## rhombohedral potassium niobium oxide (space group R3m), P = 6 GPa
PW91 results
calculated lowest direct band-gap energy E_dir: 2.732 eV